Computed values

compound	space group	case	measured	method	remark	result
cubic AlNaK2F6	Fm-3m	-	-	HSE06@PBE	-	calculated E_g^dir 9.491 eV
t-Se	-	Sb substitutional, substituted fraction x = 1/27	-	PBE+D2	doubtful: it includes the strain energy of another functional's geometry	energy of substitution -0.09 eV
cubic GaN (110) surface	-	slab thickness = 9.5 Å	-	r2SCAN	doubtful: it includes the strain energy of another functional's geometry	surface formation energy 2.16 J m-2
orthorhombic Mo3W (110) surface	Cmme	slab thickness = 7.8 Å	-	PET-OMat-S (machine-learned potential)	-	surface formation energy 3.06 J m-2
ReW2S5Se	-	atomically thin sheet	-	WC	doubtful	average DOS within approximately ±0.4 eV of the Fermi level 0.392 states/eV per atom
NaNO2	Imm2	(010) surface, 13.5 Å film	-	r2SCAN	-	electron affinity χ 4.32 eV
Mo2S3Te	Cm	sheet, 1 layer	-	PBE+D3(BJ)	-	electron band mass 0.89 m_e
SnGe4STe4	Cm	-	-	PET-OMat-S (machine-learned potential)	-	cell volume per atom 28.1 Å^3/atom
hexagonal Ta2N	P-31m	-	-	SCAN	-	average DOS within approximately ±0.4 eV of the Fermi level 0.341 states/eV per atom
zinc blende BP (110) surface	-	slab thickness = 9.6 Å	-	PET-OMAD-S (machine-learned potential)	-	surface formation energy 2.25 J m-2
Cs2Y2Hg2Se3S3	Cm	-	-	r2SCAN	-	ΔH_mix relative to CsYHgSe3 (Cmcm) and CsYHgS3 (Cmcm) 7.227 meV per atom
Heusler SnRh2Mn (110) surface	Fm-3m	slab thickness = 6.6 Å	-	PBEsol	-	magnetic moment 1.10 μ_B/atom
trigonal HfSiC2	P3m1	N-on-C substitution (next to 1 Si), substituted fraction x = 1/16	-	PBE	-	net spin magnetization integrated over the cell 0.999 μB; maximum atom-resolved spin moment 0.091 μB
trigonal Zn2CdTe3	P3m1	neutral Cd vacancy, 24 atoms/cell	-	r2SCAN	doubtful: the moment doesn't fit the electron count, so bands are partly filled on this k-mesh	net spin magnetization integrated over the cell 0.778 μB; maximum atom-resolved spin moment 0.074 μB
orthorhombic PdPtSi2 (010) surface	Pmn21	slab thickness = 16.6 Å	-	PBEsol	-	electron work function 4.93 eV
rhombohedral Al7P4As3	R3m	neutral As vacancy (site 2 of 3), 42 atoms/cell	-	PBE+D3(BJ)	-	calculated widest DOS gap near the Fermi level E_F 0.576 eV; calculated gap between the highest occupied and lowest unoccupied levels 0.000 eV
rhombohedral Co4GeSi3	R3	-	-	PBEsol	-	a 6.255 Å; unit-cell parameter c 7.712 Å
monoclinic PdPtTe4 (001) surface	P21/c	slab thickness = 6.6 Å	-	r2SCAN	doubtful: it includes the strain energy of another functional's geometry	surface formation energy 0.15 J m-2
AlSb	-	-	band gap = 1.65 eV (indirect)	B3LYP	-	calculated band gap 2.46 eV
h-MgO (0001) surface	-	slab thickness = 6.3 Å	-	PBE	-	average distance from each atom to its closest neighbor 2.034 Å; distance between the top and bottom atomic planes of the slab 4.296 Å; closest atom–atom distance 2.034 Å
tetragonal ZrHfC2 (110) surface	P4/mmm	slab thickness = 4.6 Å	-	PBEsol	-	average distance from each atom to its closest neighbor 2.203 Å; distance between the top and bottom atomic planes of the slab 2.232 Å; closest atom–atom distance 2.178 Å
Pb2ZrTiO6	Pmm2	neutral O vacancy (next to 2 Zr), 30-atom cell	-	PBE	-	calculated widest DOS gap near the Fermi level E_F 1.273 eV; calculated gap between the highest occupied and lowest unoccupied levels 0.669 eV
tetragonal IrK4O4	I4/m	neutral Ir interstitial, 36 atoms/cell	-	PBEsol	-	displacement d_max of the most displaced host atom 1.111 Å
tetragonal ZrSiO4 (100) surface	I-4m2	slab thickness = 7.5 Å	-	PBE	-	electron affinity χ 2.72 eV
rhombohedral Al3GaMg2O8	R-3m	neutral Al antisite on the Mg site, vs. pure elements, 28 atoms/cell	-	SevenNet-0 (machine-learned potential)	-	ΔE_f 1.39 eV
monoclinic ZrO2 (010) surface	P21/c	slab thickness = 10.4 Å	ZrO2 (monoclinic, P21/c): mean surface energy = 3.4 J/m² (surface enthalpy, anhydrous surface, averaged over facets, calorimetry on nanoparticles)	MACE-MPA-0 (machine-learned potential)	doubtful: the cell's symmetry or starting geometry may have kept it from a lower structure	surface formation energy 2.12 J m-2
rhombohedral ScKO2 (11-20) surface	R-3m	slab thickness = 6.4 Å	-	SevenNet-l3i5 (machine-learned potential)	-	surface formation energy 0.77 J m-2
rhombohedral Fe2O3 (0001) surface	R-3c	slab thickness = 6.6 Å	Fe2O3 (R-3c): mean surface energy = 1.357 J/m²	SevenNet-0 (machine-learned potential)	-	surface formation energy 0.99 J m-2
In2GaP2As	Imm2	(010) surface, 6.1 Å film	-	LDA	doubtful: it includes the strain energy of another functional's geometry	surface formation energy 0.86 J m-2
trigonal NiCo2Si6	P-3m1	Li-on-Ni substitution, substituted fraction x = 1/4	-	PBEsol	-	a 3.773 Å; unit-cell parameter c 9.261 Å; mean dopant–neighbour distance over the 8 closest atoms 2.372 Å; ΔV/V (per-atom volumes) 0.668 %
D03 AlFe3	-	-	-	PBE	-	cell volume per atom 11.9 Å^3/atom
trigonal Cu2Ag (10-10) surface	P-3m1	slab thickness = 9.3 Å	-	r2SCAN	-	average distance from each atom to its closest neighbor 2.516 Å; distance between the top and bottom atomic planes of the slab 7.583 Å; closest atom–atom distance 2.442 Å